First-principles data

We ran r2SCAN on Cr23C6-type Hf<sub>3</sub>Ni<sub>20</sub>B<sub>6</sub> and found that its formation energy is -0.44 eV per atom.
We ran r2SCAN on Ti<sub>4</sub>In<sub>3</sub>Al (P4/mmm, no. 123) and found that its formation energy is -0.30 eV per atom.
We ran r²SCAN+rVV10 on K<sub>2</sub>Te<sub>3</sub> (Pnma, no. 62) and found that its formation energy is -0.86 eV per atom.
We ran r2SCAN on LaYAuZn (P4mm, no. 99) and found that its formation energy is -0.62 eV per atom.
When Rb<sub>2</sub>SiTe<sub>2</sub>S (P-1, no. 2) is calculated with r²SCAN+rVV10, the formation energy is -0.97 eV per atom.
We ran r2SCAN on BaPbBr<sub>2</sub>F<sub>2</sub> (P4mm, no. 99) and found that its formation energy is -2.63 eV per atom.
We ran r²SCAN+rVV10 on Rb<sub>2</sub>NaNbSe<sub>4</sub> (Fddd, no. 70) and found that its formation energy is -1.24 eV per atom.
We ran r2SCAN on HoCdRhO4 (Imma) and found that its formation energy is -2.04 eV per atom.
When Rb3LiCa2F9 (P-3m1) is calculated with r2SCAN, the formation energy is -3.25 eV per atom.
We ran r2SCAN on Cu<sub>12</sub>GaSi<sub>3</sub> (P4/mmm, no. 123) and found that its formation energy is -0.06 eV per atom.
When Pd<sub>4</sub>Pt<sub>3</sub>In (C2/m, no. 12) is calculated with r2SCAN, the formation energy is -0.24 eV per atom.
When Rb2AgCuCl6 (I4/mmm) is calculated with r²SCAN+U+rVV10, the formation energy is -1.33 eV per atom.